DFT results

When cubic Rb2MnGeCl6 (Fm-3m) is calculated with r²SCAN+U+rVV10, the d_NN(Mn–Cl) is 2.51 Å, the d_NN(Ge–Cl) is 2.61 Å and the d_NN(Rb–Cl) is 3.62 Å.
When Na2Sb2(C2O4)F6 (C2/c) is calculated with HSE06, the theoretical lowest direct bandgap is 4.73 eV, the theoretical fundamental gap including spin–orbit effects is 4.63 eV and the theoretical minimum direct band gap with spin-orbit coupling is 4.73 eV.
We ran HSE06 on KZnAs (P63/mmc) and found that its theoretical E_gap is 1.24 eV.
We ran HSE06 on orthorhombic SrBeHf2N4 (Cmcm) and found that its theoretical lowest direct bandgap is 1.87 eV, its theoretical fundamental gap including spin–orbit effects is 1.54 eV and its theoretical minimum direct band gap with spin-orbit coupling is 1.88 eV.